Calculated properties

When NaBa3N (P63/mmc) is calculated with r2SCAN, the density is 3.39 g/cm3, the E$_{hull}$ (compound itself excluded from the hull) is -23 meV/atom, the cohesive energy per atom is 2.79 eV/atom and the total density of states (TDOS) at E$_F$ is 0.60 per eV per atom.
When Ge1 In1 Se1 (R$\bar{3}$m, no. 166) is calculated with r2SCAN, the density is 5.23 g/cm3, the E$_{hull}$ (compound itself excluded from the hull) is 4 meV/atom and the cohesive energy per atom is 3.38 eV/atom.